optB88-vdW//rev-vdW-DF2 gives CH3C(CH3)NCCH2* → CH3C(CH2)NCCH2* + H* on the Si-terminated NiSi2(111) surface (remark: not checked against measurements) a reaction energy relative to isolated adsorbed species, without coadsorbate interactions of 0.03 eV. r²SCAN predicts that an O atom (bonded to 2 Ga and 1 Zn; 3.58 Å from the defect) at an O vacancy holding one H (charge +1; as H on metal; the missing O was bonded to 2 Ga and 1 Zn; nearest metals Ga at 1.8 Å, Ga at 2.1 Å, Ga at 3.2 Å, Zn at 3.4 Å and Zn at 3.4 Å) in amorphous In-Ga-Zn oxide (In:Ga:Zn = 1:1:2) (remark: such values missed their lab check; a learned potential made the glass; includes a lasting rearrangement of the glass) has an electric quadrupole coupling constant C_Q of the O-17 nucleus of 6.83 MHz and a quadrupole asymmetry parameter η of 0.72. transition-state theory on rev-vdW-DF2//r2SCAN+rVV10 predicts that the reaction O-H* + MoCl5 → O-MoCl4* + HCl at a full inhibitor layer of dichlorodimethylsilane (bound by SiMe2Cl2 + H* → SiC2H6Cl* + HCl; 3.6 per nm²) on a-Al2O3 with a surface OH coverage of 7.2 per nm² (1.11 nm² cell, gas at 10 Pa) (remark: not checked against measurements; from a constrained structure, not a true saddle; one patch of a glass that a learned potential made; the slab has a lower form; with estimated vibrations) has a log10 of the first-order rate constant for reaction of the adsorbed species, in s⁻¹, at 400 °C of -24.9. HSE06 on r2SCAN geometries predicts that a Zn atom (neighbours O at 1.89, 1.99, 2.01 and 2.02 Å; nearest metal Zn at 2.86 Å; 6.54 Å from the defect) at an O vacancy holding one H (charge 0; as H on metal; the missing O was bonded to 2 In and 1 Ga; nearest metals Ga at 2.1 Å, Ga at 2.3 Å, In at 2.5 Å, In at 2.7 Å and In at 3.4 Å) in a-InGaZnO4 (remark: not checked against measurements; a learned potential made the glass; it may ionize in a larger cell; the isotropic part lacks core polarization; this form is never the stable one in HSE06) has an isotropic HFCC of ⁶⁷Zn of 30.1 MHz, a smallest-magnitude principal component of the zinc-67 hyperfine interaction of 29.2 MHz, an intermediate-magnitude principal value of the ⁶⁷Zn hyperfine tensor of 29.4 MHz and a principal ⁶⁷Zn hyperfine coupling constant of largest magnitude of 31.7 MHz. detailed balance with unit sticking on rev-vdW-DF2 predicts that Al(CH3)F2 adsorbed on Rh(111) (remark: this method missed its lab check on binding energies; some starts fell apart, so it may be short-lived) has a log10 of the rate constant for desorption in s⁻¹ at 200 °C of 4.8, a log10 of the rate constant for desorption in s⁻¹ at 300 °C of 6.8 and a log10 of the rate constant for desorption in s⁻¹ at 400 °C of 8.2. r²SCAN predicts that Ni migration by the vacancy mechanism in CuAl2 (I4/mcm) (on Al's site, paired with a vacancy of Al, rich limits set by the pure elements or spontaneous vacancies, ignoring other compounds) (remark: this method missed its lab check; diffusion in real samples may be far faster) has an activation energy for diffusion including vacancy formation in the copper-rich limit of 1.80 eV and an activation energy for diffusion including vacancy formation in the aluminum-rich limit of 2.04 eV. transition-state theory on optB88-vdW//r2SCAN+rVV10 (no better than guessing on published processes) predicts that the initial uptake of MoCl5 after the inhibitor 3-hexyne (100 Pa; a layer with a one-molecule gap in each cell wherever it stays) on clean Co(0001) vs. amorphous SiO2 with 4.1 OH/nm² (precursor at 10 Pa) (remark: r2SCAN+rVV10 missed its lab check on sticking probabilities; first steps on ideal surfaces, not a film's selectivity; one patch of a glass that a learned potential made; the slab has a lower form; this approach missed its lab check on selectivity; uptake on Co(0001) may be too high; uptake on SiO2 may be too low) has a log10(R_Co(0001)/R_SiO2) for uptake at 250 °C of 0.0 and a log10(R_Co(0001)/R_SiO2) for uptake at 400 °C of -0.5. PBE0-D3(BJ) on r2SCAN+rVV10 geometries predicts that the reaction Si-N + NH3 → Si-NH2 + H-N of one molecule with one Si-N bond in amorphous SiBCN containing 8 atomic percent hydrogen (modeled as Si28B24N54C8H10) (at one 1.75 Å bond picked as typical, with the attacked Si bonded to 4 N, and the leaving N to 3 Si at angles of 99° and 125° to the bond) (remark: barely checked against measurements; the glass is a bond-switching model; this glass's gap and easiest reactions may be those of defects; probably about 0.2 eV too low, to judge by coupled cluster on molecules; the attacked bond doesn't fully break) has a transition-state energy relative to the gas-phase molecule and pristine glass of 3.96 eV and an activation barrier ΔE‡ referenced to the molecule's most stable precursor state at the bond of 4.58 eV. HSE06 ΔSCF on r2SCAN+rVV10 geometries predicts that a C atom (in a molecule with no bond to the surface; bonded to 2 C and N) of intact adsorbed aniline on OH/H-terminated Si(100)-(2×1) (one of each per dimer, all OH on the same side of the dimer row) (coverage 0.85 per nm²) has a C 1s core-electron binding energy (CEBE) from the adsorbate-free substrate's vacuum level on a scale anchored to one measured line of 290.54 eV. optB88-vdW//rev-vdW-DF2 gives the reaction Ir(acac)2* → Ir(acac)* + acac* on Si-terminated IrSi(011) (axes b < a < c) (acac: acetylacetonate) (remark: this method puts whole depositions too far uphill) a reaction energy relative to isolated adsorbed species, without coadsorbate interactions of -0.28 eV. B2GP-PLYP-D3(BJ)//ωB97X-D3(BJ) gives the gas-phase dissociative ionization e⁻ + SnMe(NH2) → Sn(NH2)⁺ + CH3 + 2 e⁻ (remark: not checked against measurements) a thermodynamic threshold energy at 0 K of 8.98 eV. r2SCAN+rVV10 gives acetic acid adsorbed on bare monoclinic ZrO2(-111) (coverage 0.75 per nm², intact) (remark: at best metastable, as a reacted form is lower in r2SCAN+rVV10) a surface distortion energy of 1.04 eV, a distortion energy of the adsorbate, E_dist,ads of 2.39 eV, an E_int between the deformed adsorbate and surface of -5.04 eV and a change in nonlocal dispersion energy on adsorption of -0.35 eV.